DFT results

Crystal  System  Functional  Remark  Cell spin magnetic moment [μB]  Largest local magnetic moment (spin contribution) [μB]
ZnIn2S4  Pb substituting for In (4-fold site) in a sheet, 1 in 8  HSE  doubtful  0.492  0.074